Calculated properties

- ReTc (Pmma, orthorhombic): r²SCAN energy of formation 0.00 eV per atom
- LaY2Si2 (Cmmm): r²SCAN energy of formation -0.65 eV per atom